Relaxed structures from a DFT study of interstitial As at the 90° Shockley partial in Si (Fd-3m)

They can include metastable forms and reference structures, such as a clean host or a free molecule. Learned potentials proposed many of the starting structures, and made any amorphous part.

The defect in the dipole's cell (AsSi576, net moment 1 μB), relaxed in r2SCAN:
577
Lattice="18.8433 -18.9121 -0.0004 21.0148 18.9121 -0.0003 0 0 15.3992" pbc="T T T"
Si 16.457 -12.991 0.038
Si 23.087 -12.985 0.043
Si 18.671 -12.203 0.034
Si 25.259 -12.146 0.038
Si 11.929 -9.855 0.027
Si 7.477 -6.661 0.048
Si 9.706 -5.791 0.044
Si 31.81 -2.873 0.022
Si 30.708 3.34 0.048
Si 30.721 5.778 0.041
Si 32.949 6.657 0.039
Si 26.255 9.056 0.008
Si 21.787 9.852 -0.001
Si 28.496 9.851 0.032
Si 15.178 12.161 0.022
Si 21.758 12.212 0.029
Si 17.35 12.997 0.025
Si 23.973 13.001 0.043
Si 21.012 -16.148 0.09
Si 16.555 -15.35 0.07
Si 9.696 -3.374 0.065
Si 5.074 -2.747 0.101
Si 31.586 -0.543 0.123
Si 28.325 2.722 0.06
Si 35.358 2.755 0.071
Si 8.646 2.901 0.127
Si 4.344 3.574 0.096
Si 17.263 15.349 0.066
Si 23.878 15.36 0.079
Si 19.436 16.162 0.075
Si 4.746 -0.391 0.25
Si 37.975 -0.39 0.15
Si 2.492 0.407 0.173
Si 27.765 0.424 0.224
Si 35.724 0.402 0.177
Si 9.092 0.622 0.527
Si 11.357 0.631 1.425
Si 15.733 -0.398 1.697
Si 13.146 -3.476 1.825
Si 19.887 -3.547 1.842
Si 15.444 -2.744 1.825
Si 22.121 -2.74 1.842
Si 22.335 -0.385 1.815
Si 17.992 0.392 1.767
Si 24.565 0.419 1.802
Si 18.276 2.74 1.825
Si 11.773 2.913 1.785
Si 20.51 3.549 1.846
Si 13.986 3.598 1.807
Si 14.051 5.937 1.844
Si 15.29 -9.844 1.925
Si 21.944 -9.845 1.921
Si 28.52 -9.786 1.867
Si 17.521 -9.059 1.917
Si 24.139 -9.037 1.914
Si 30.729 -6.758 1.85
Si 17.552 -6.696 1.879
Si 24.152 -6.694 1.882
Si 32.91 -5.958 1.932
Si 13.083 -5.857 1.879
Si 19.784 -5.906 1.876
Si 26.357 -5.925 1.865
Si 26.394 -3.589 1.854
Si 28.583 -2.848 1.866
Si 24.935 2.765 1.871
Si 27.211 3.575 1.942
Si 20.628 5.908 1.876
Si 27.317 5.927 1.947
Si 16.258 6.7 1.868
Si 22.859 6.703 1.892
Si 9.686 6.808 1.861
Si 16.284 9.043 1.901
Si 22.899 9.065 1.92
Si 11.9 9.832 1.859
Si 18.48 9.852 1.912
Si 25.13 9.851 1.936
Si 18.448 12.206 1.945
Si 17.696 -16.142 2.002
Si 19.893 -15.349 2.006
Si 13.086 -13.027 1.968
Si 19.787 -12.994 1.965
Si 15.313 -12.216 1.957
Si 21.984 -12.198 1.961
Si 10.814 -9.029 1.954
Si 10.827 -6.624 1.957
Si 6.323 -5.888 1.978
Si 32.853 -3.619 1.973
Si 6.252 -3.515 2.012
Si 34.992 -2.752 1.985
Si 8.47 -2.649 2.025
As 28.927 -0.5 2.019
Si 31.934 2.656 1.999
Si 5.442 2.772 2.03
Si 34.167 3.512 1.988
Si 7.568 3.667 2.039
Si 7.509 5.999 1.968
Si 29.596 6.626 1.96
Si 29.611 9.03 1.959
Si 25.11 12.22 1.962
Si 20.645 13.003 1.958
Si 20.546 15.359 1.994
Si 22.742 16.154 2.01
Si 1.424 -0.398 2.09
Si 34.588 -0.408 2.09
Si 39.033 0.411 2.073
Si 32.272 0.305 2.198
Si 5.815 0.425 2.197
Si 8.092 -0.31 2.385
Si 12.37 -0.305 3.42
Si 14.661 0.404 3.598
Si 12.024 -2.647 3.741
Si 19.041 -0.402 3.714
Si 21.279 0.413 3.743
Si 14.992 2.747 3.723
Si 10.772 3.763 3.735
Si 18.632 -9.847 3.847
Si 25.223 -9.823 3.843
Si 14.163 -9.056 3.846
Si 20.846 -9.055 3.841
Si 27.419 -9.049 3.798
Si 14.192 -6.674 3.809
Si 20.869 -6.699 3.808
Si 27.417 -6.73 3.788
Si 29.635 -6.051 3.776
Si 16.445 -5.907 3.8
Si 23.08 -5.898 3.805
Si 29.631 -3.746 3.762
Si 16.541 -3.544 3.759
Si 23.161 -3.546 3.781
Si 18.801 -2.756 3.765
Si 25.372 -2.759 3.777
Si 25.538 -0.406 3.75
Si 27.738 0.348 3.81
Si 28.324 2.671 3.83
Si 21.581 2.763 3.779
Si 17.214 3.534 3.752
Si 23.838 3.56 3.796
Si 17.324 5.888 3.785
Si 23.958 5.923 3.822
Si 10.779 6.069 3.773
Si 12.996 6.749 3.769
Si 19.537 6.697 3.803
Si 12.999 9.072 3.783
Si 19.575 9.055 3.832
Si 15.197 9.843 3.82
Si 21.788 9.851 3.848
Si 15.166 12.18 3.85
Si 21.012 -16.151 3.937
Si 16.55 -15.353 3.918
Si 16.453 -12.994 3.886
Si 23.084 -12.99 3.892
Si 18.668 -12.206 3.883
Si 25.255 -12.156 3.888
Si 11.924 -9.86 3.878
Si 7.478 -6.656 3.899
Si 9.707 -5.789 3.894
Si 9.698 -3.373 3.914
Si 31.758 -2.868 3.913
Si 5.078 -2.748 3.948
Si 35.351 2.753 3.921
Si 30.695 3.355 3.907
Si 4.343 3.57 3.944
Si 30.703 5.779 3.894
Si 32.939 6.65 3.89
Si 26.203 6.72 3.86
Si 26.245 9.087 3.874
Si 28.495 9.858 3.884
Si 21.762 12.21 3.876
Si 17.344 13.004 3.867
Si 23.975 13 3.891
Si 17.247 15.357 3.904
Si 23.883 15.359 3.925
Si 19.425 16.162 3.919
Si 37.935 -0.395 3.984
Si 2.5 0.405 4.017
Si 35.663 0.394 4.008
Si 8.647 2.901 3.976
Si 4.753 -0.391 4.096
Si 31.264 -0.587 4.222
Si 9.095 0.623 4.375
Si 11.359 0.631 5.274
Si 29.046 -0.607 5.406
Si 15.724 -0.396 5.556
Si 17.98 0.394 5.633
Si 11.773 2.913 5.634
Si 28.521 -9.796 5.718
Si 30.739 -6.786 5.705
Si 17.55 -6.697 5.731
Si 24.158 -6.695 5.731
Si 13.082 -5.857 5.729
Si 19.781 -5.906 5.729
Si 26.364 -5.926 5.711
Si 26.422 -3.588 5.691
Si 13.143 -3.476 5.676
Si 19.879 -3.548 5.7
Si 28.637 -2.899 5.673
Si 15.441 -2.743 5.678
Si 22.108 -2.74 5.705
Si 22.32 -0.385 5.681
Si 24.543 0.424 5.677
Si 18.27 2.742 5.681
Si 24.933 2.763 5.72
Si 27.235 3.516 5.75
Si 13.987 3.598 5.654
Si 20.503 3.553 5.705
Si 14.051 5.936 5.689
Si 20.623 5.911 5.73
Si 16.259 6.698 5.709
Si 22.854 6.707 5.749
Si 9.686 6.801 5.712
Si 16.286 9.039 5.733
Si 11.904 9.81 5.712
Si 17.698 -16.143 5.846
Si 13.088 -13.024 5.818
Si 19.787 -12.994 5.813
Si 15.315 -12.214 5.806
Si 21.984 -12.198 5.81
Si 15.29 -9.844 5.775
Si 21.944 -9.845 5.771
Si 17.521 -9.059 5.767
Si 10.812 -9.03 5.805
Si 24.14 -9.038 5.764
Si 10.825 -6.624 5.808
Si 32.917 -5.976 5.78
Si 6.323 -5.886 5.829
Si 32.855 -3.642 5.821
Si 34.992 -2.762 5.836
Si 31.949 2.651 5.849
Si 34.175 3.516 5.839
Si 27.32 5.889 5.771
Si 7.508 5.995 5.818
Si 29.59 6.626 5.812
Si 29.608 9.031 5.81
Si 22.896 9.069 5.774
Si 18.481 9.85 5.756
Si 25.123 9.866 5.798
Si 18.45 12.204 5.783
Si 25.107 12.231 5.819
Si 20.647 13.001 5.802
Si 20.551 15.357 5.832
Si 19.895 -15.349 5.853
Si 6.253 -3.514 5.862
Si 8.472 -2.648 5.874
Si 1.425 -0.4 5.923
Si 39.033 0.41 5.893
Si 5.442 2.77 5.879
Si 7.568 3.664 5.888
Si 22.745 16.152 5.853
Si 34.616 -0.416 5.964
Si 5.82 0.424 6.044
Si 32.317 0.299 6.093
Si 8.095 -0.31 6.234
Si 12.365 -0.303 7.274
Si 28.021 0.326 7.334
Si 25.725 -0.39 7.508
Si 14.654 0.408 7.454
Si 27.422 -9.051 7.647
Si 27.425 -6.733 7.634
Si 29.646 -6.064 7.625
Si 29.656 -3.763 7.598
Si 16.539 -3.542 7.612
Si 23.195 -3.531 7.623
Si 18.796 -2.753 7.62
Si 25.417 -2.736 7.607
Si 12.022 -2.647 7.593
Si 19.043 -0.401 7.574
Si 21.283 0.415 7.606
Si 28.387 2.666 7.638
Si 14.986 2.753 7.577
Si 21.586 2.764 7.631
Si 17.209 3.54 7.606
Si 23.846 3.561 7.648
Si 10.771 3.759 7.586
Si 17.319 5.895 7.637
Si 10.778 6.064 7.625
Si 12.998 6.736 7.62
Si 13.006 9.053 7.633
Si 16.46 -12.988 7.735
Si 23.085 -12.99 7.741
Si 18.674 -12.201 7.732
Si 25.256 -12.157 7.737
Si 11.928 -9.853 7.728
Si 18.638 -9.842 7.696
Si 25.225 -9.824 7.692
Si 14.167 -9.051 7.697
Si 20.852 -9.048 7.691
Si 7.476 -6.657 7.75
Si 14.193 -6.671 7.66
Si 20.881 -6.691 7.657
Si 16.446 -5.905 7.651
Si 23.095 -5.886 7.652
Si 9.706 -5.79 7.745
Si 30.718 5.793 7.743
Si 23.96 5.921 7.673
Si 19.533 6.699 7.657
Si 26.213 6.694 7.695
Si 32.949 6.66 7.74
Si 19.571 9.056 7.682
Si 26.25 9.07 7.716
Si 15.208 9.815 7.66
Si 21.785 9.852 7.7
Si 28.494 9.857 7.735
Si 15.189 12.142 7.68
Si 21.759 12.211 7.726
Si 17.356 12.991 7.711
Si 23.973 13.002 7.747
Si 17.272 15.343 7.74
Si 21.013 -16.151 7.784
Si 16.563 -15.347 7.765
Si 9.696 -3.373 7.766
Si 31.79 -2.904 7.77
Si 5.077 -2.748 7.797
Si 37.986 -0.394 7.821
Si 35.74 0.403 7.837
Si 35.368 2.756 7.767
Si 8.645 2.899 7.827
Si 30.73 3.376 7.751
Si 4.344 3.57 7.793
Si 23.881 15.36 7.776
Si 19.443 16.157 7.759
Si 4.754 -0.391 7.939
Si 2.504 0.406 7.853
Si 31.333 -0.619 8.096
Si 9.089 0.622 8.229
Si 29.081 -0.607 9.125
Si 11.353 0.631 9.128
Si 15.724 -0.395 9.408
Si 30.754 -6.807 9.547
Si 26.454 -3.577 9.526
Si 13.142 -3.475 9.527
Si 19.894 -3.541 9.544
Si 28.677 -2.893 9.502
Si 15.439 -2.742 9.529
Si 22.13 -2.733 9.543
Si 22.408 -0.384 9.5
Si 17.98 0.397 9.486
Si 24.676 0.41 9.466
Si 18.272 2.745 9.531
Si 11.77 2.913 9.487
Si 13.982 3.602 9.511
Si 14.047 5.942 9.549
Si 15.296 -9.838 9.625
Si 21.95 -9.84 9.62
Si 28.522 -9.797 9.569
Si 17.527 -9.054 9.617
Si 24.146 -9.032 9.613
Si 17.557 -6.691 9.58
Si 24.17 -6.687 9.578
Si 32.948 -6.036 9.609
Si 13.081 -5.856 9.58
Si 19.79 -5.9 9.577
Si 26.377 -5.917 9.556
Si 32.929 -3.722 9.628
Si 24.968 2.757 9.557
Si 27.27 3.495 9.575
Si 20.507 3.554 9.556
Si 20.624 5.912 9.582
Si 27.335 5.871 9.606
Si 16.256 6.701 9.566
Si 22.857 6.705 9.6
Si 9.685 6.8 9.563
Si 16.284 9.042 9.593
Si 22.896 9.067 9.625
Si 11.91 9.795 9.559
Si 18.48 9.848 9.609
Si 25.129 9.848 9.646
Si 18.452 12.199 9.635
Si 17.707 -16.139 9.696
Si 19.901 -15.345 9.702
Si 13.099 -13.016 9.667
Si 19.792 -12.989 9.663
Si 15.325 -12.208 9.656
Si 21.988 -12.194 9.66
Si 10.814 -9.028 9.655
Si 10.825 -6.624 9.658
Si 6.32 -5.888 9.68
Si 6.249 -3.515 9.713
Si 35.034 -2.78 9.671
Si 8.468 -2.649 9.726
Si 39.073 0.417 9.732
Si 31.979 2.654 9.691
Si 5.439 2.77 9.73
Si 34.196 3.526 9.687
Si 7.566 3.663 9.739
Si 7.507 5.994 9.669
Si 29.598 6.625 9.661
Si 29.61 9.03 9.659
Si 25.108 12.219 9.669
Si 20.648 13 9.653
Si 20.554 15.354 9.683
Si 22.747 16.154 9.704
Si 1.449 -0.396 9.769
Si 34.721 -0.422 9.772
Si 32.471 0.317 9.86
Si 5.809 0.422 9.896
Si 8.086 -0.311 10.086
Si 12.362 -0.305 11.124
Si 28.063 0.351 11.076
Si 14.651 0.407 11.303
Si 29.714 -3.776 11.421
Si 25.431 -2.735 11.438
Si 12.019 -2.648 11.443
Si 19.075 -0.401 11.409
Si 25.781 -0.399 11.357
Si 21.334 0.407 11.428
Si 14.987 2.751 11.427
Si 10.769 3.763 11.438
Si 18.642 -9.838 11.546
Si 25.228 -9.819 11.542
Si 14.169 -9.05 11.546
Si 20.857 -9.044 11.54
Si 27.424 -9.043 11.497
Si 14.196 -6.669 11.508
Si 20.887 -6.687 11.505
Si 27.434 -6.722 11.483
Si 29.662 -6.073 11.461
Si 16.449 -5.903 11.499
Si 23.102 -5.881 11.498
Si 16.545 -3.54 11.458
Si 23.205 -3.525 11.466
Si 18.806 -2.751 11.463
Si 28.41 2.665 11.486
Si 21.602 2.759 11.473
Si 17.209 3.541 11.456
Si 23.865 3.546 11.486
Si 17.319 5.897 11.49
Si 23.969 5.909 11.519
Si 10.777 6.068 11.478
Si 19.533 6.701 11.507
Si 26.229 6.663 11.546
Si 12.994 6.752 11.48
Si 12.998 9.075 11.502
Si 19.571 9.058 11.535
Si 15.205 9.823 11.524
Si 21.011 -16.149 11.638
Si 16.569 -15.343 11.617
Si 16.465 -12.984 11.586
Si 23.085 -12.988 11.592
Si 18.678 -12.197 11.583
Si 25.257 -12.153 11.588
Si 11.931 -9.853 11.577
Si 7.475 -6.66 11.6
Si 9.704 -5.791 11.595
Si 9.694 -3.374 11.616
Si 31.894 -3.013 11.566
Si 5.074 -2.747 11.649
Si 35.378 2.761 11.619
Si 30.745 3.368 11.595
Si 4.343 3.571 11.645
Si 30.728 5.787 11.588
Si 32.956 6.661 11.59
Si 26.257 9.048 11.567
Si 21.785 9.853 11.551
Si 28.495 9.852 11.585
Si 15.186 12.151 11.553
Si 21.758 12.212 11.579
Si 17.359 12.986 11.564
Si 23.972 13.001 11.595
Si 17.279 15.333 11.595
Si 23.878 15.361 11.628
Si 19.448 16.157 11.612
Si 38.034 -0.39 11.656
Si 2.493 0.406 11.718
Si 35.814 0.416 11.654
Si 8.644 2.901 11.677
Si 31.624 -0.717 11.774
Si 4.747 -0.391 11.798
Si 9.086 0.623 12.078
Si 29.419 -0.749 12.536
Si 11.351 0.631 12.977
Si 15.732 -0.397 13.248
Si 28.706 -2.868 13.301
Si 22.421 -0.388 13.345
Si 17.992 0.395 13.319
Si 24.694 0.405 13.307
Si 11.77 2.912 13.336
Si 28.521 -9.785 13.422
Si 17.558 -6.691 13.428
Si 24.178 -6.675 13.426
Si 30.733 -6.748 13.43
Si 13.082 -5.857 13.428
Si 19.79 -5.9 13.424
Si 26.387 -5.891 13.403
Si 13.144 -3.476 13.375
Si 19.897 -3.541 13.39
Si 26.472 -3.543 13.361
Si 15.442 -2.743 13.375
Si 22.134 -2.736 13.387
Si 18.276 2.743 13.376
Si 24.967 2.748 13.41
Si 27.274 3.44 13.442
Si 13.984 3.6 13.358
Si 20.512 3.55 13.396
Si 14.049 5.938 13.397
Si 20.627 5.909 13.427
Si 16.256 6.703 13.419
Si 22.861 6.701 13.443
Si 9.686 6.809 13.414
Si 11.899 9.839 13.428
Si 13.1 -13.018 13.517
Si 19.791 -12.989 13.515
Si 15.324 -12.208 13.506
Si 21.989 -12.191 13.511
Si 15.296 -9.838 13.475
Si 21.953 -9.835 13.47
Si 17.527 -9.054 13.466
Si 10.813 -9.032 13.504
Si 24.15 -9.022 13.462
Si 10.825 -6.626 13.507
Si 32.941 -6.011 13.489
Si 6.321 -5.888 13.529
Si 32.915 -3.694 13.529
Si 35.041 -2.783 13.526
Si 31.965 2.619 13.531
Si 34.182 3.523 13.536
Si 27.347 5.833 13.469
Si 7.509 6 13.519
Si 29.602 6.614 13.509
Si 16.283 9.046 13.451
Si 29.61 9.022 13.507
Si 22.898 9.064 13.472
Si 25.13 9.849 13.488
Si 18.48 9.852 13.463
Si 18.449 12.205 13.495
Si 25.109 12.219 13.515
Si 20.645 13.004 13.508
Si 20.548 15.359 13.542
Si 17.701 -16.14 13.552
Si 19.898 -15.345 13.556
Si 6.249 -3.515 13.563
Si 8.467 -2.649 13.576
Si 1.427 -0.396 13.637
Si 34.835 -0.42 13.588
Si 32.63 0.311 13.612
Si 39.039 0.413 13.614
Si 5.44 2.772 13.581
Si 7.567 3.667 13.59
Si 22.743 16.155 13.559
Si 5.81 0.424 13.749
Si 8.087 -0.311 13.937
Si 29.709 0.32 14.48
Si 12.368 -0.305 14.97
Si 14.659 0.406 15.147
Si 19.067 -0.403 15.248
Si 27.427 -9.024 15.347
Si 27.43 -6.698 15.336
Si 29.63 -5.955 15.339
Si 16.448 -5.905 15.348
Si 23.09 -5.895 15.348
Si 29.637 -3.618 15.321
Si 16.546 -3.542 15.306
Si 23.187 -3.543 15.315
Si 18.806 -2.754 15.309
Si 25.413 -2.773 15.3
Si 12.023 -2.648 15.291
Si 25.615 -0.431 15.284
Si 21.319 0.408 15.264
Si 14.991 2.749 15.274
Si 21.596 2.758 15.319
Si 17.213 3.538 15.303
Si 23.856 3.55 15.334
Si 10.771 3.763 15.286
Si 17.322 5.894 15.338
Si 10.778 6.068 15.325
Si 12.996 6.747 15.324
Si 13.001 9.068 15.343
Si 18.636 -9.844 15.396
Si 25.231 -9.809 15.392
Si 14.167 -9.052 15.395
Si 20.85 -9.051 15.39
Si 14.195 -6.671 15.357
Si 20.877 -6.695 15.354
Si 23.968 5.912 15.365
Si 19.536 6.698 15.354
Si 26.224 6.675 15.387
Si 19.573 9.057 15.384
Si 15.202 9.83 15.382
